Computed values

At the HSE level, substitutional Y on the Hf site next to substitutional Y on the Hf site in hafnium oxide (Pca2₁) (remark: the host may rearrange around Y_Hf–Y_Hf(+2); the host may rearrange around Y_Hf(+1)) shows an E_b (isolated defects minus complex) for Y_Hf• + Y_Hf• ⇌ (Y_Hf-Y_Hf)•• of 0.34 eV.
At the HSE level, substitutional N on the O site next to substitutional Ti on the Zr site in baddeleyite (zirconia) shows an E_b (isolated defects minus complex) for E_F at midgap of 0.11 eV, an E_b (isolated defects minus complex) for E_F at the CBM of -0.37 eV and an E_b (isolated defects minus complex) for neutral defects of 0.31 eV.